Within r²SCAN, Pb3Y (Pm-3m, no. 221) is found to have a flat-surface absorptance averaged over the solar spectrum of 25 %, a LSPR quality factor −ε′/ε″ (λ = 633 nm) of 0.88, a reflectance at 633 nm of 74 % and a luminous transmittance in daylight (10 nm film) of 20 %.

Within HSE06, GaCuLi2Sb2 (P-4m2, no. 115) is found to have a magnetization M of 0.0 μB/atom.

Within r²SCAN+rVV10, Li2HfCl6 (C2/m) is found to have a heat of formation of -2.2 eV/atom.

Within HSE06, NOF3 (R3m, no. 160) is found to have a calculated minimum direct band gap of 8.02 eV.

Within r²SCAN, ZrCuS2 (P3m1, no. 156) is found to have a flat-surface absorptance averaged over the solar spectrum of 65 %, a LSPR quality factor −ε′/ε″ (λ = 633 nm) of 0.00, a reflectance at 633 nm of 31 %, a luminous transmittance in daylight (10 nm film) of 51 %, a polarization contrast in reflectance at 633 nm of 2 points and a ratio of the two largest principal plasma energies (smaller/larger) of 1.

Within r²SCAN, Li2SrSi (Pmmn) is found to have a ρ_calc of 2.37 g/cm3, an energy relative to competing phases of -31 meV atom⁻¹, a cohesive energy of 2.76 eV/atom and a N(EF) of 0.09 per eV per atom.

SnTh2Te (Fm-3m, no. 225) was studied in r²SCAN, where its magnetization M equals 0.4 μB/atom.

Ag2Te3 (C2, no. 5) (gap: HSE06, wavelength: 2000, thickness: 500) was studied in r²SCAN+rVV10 with independent particles and HSE06's gap, where absorption reaches 1 per μm (remark: by direct transitions alone, 0.26 eV above the indirect gap), where its optical absorption edge taken at α = 1 μm⁻¹ equals 1.19 eV.

La2Ge2Se (R-3m, no. 166) was studied in r²SCAN+rVV10, where its heat of formation equals -1.4 eV/atom.

Within r²SCAN, of the electrons alone, at long wavelengths, K2NaB3F12 (P212121, no. 19) is found to have a refractive index n of 1.295 and an optical birefringence of 0.001.

Within r²SCAN, perovskite CaRbH3 is found to have a heat of formation of -0.5 eV/atom.

Experiment gives MnSe (Fm-3m) a band gap of 2.5 eV (NaCl type). rock salt MnSe was studied in HSE06, where its calculated band-gap energy equals 2.3 eV.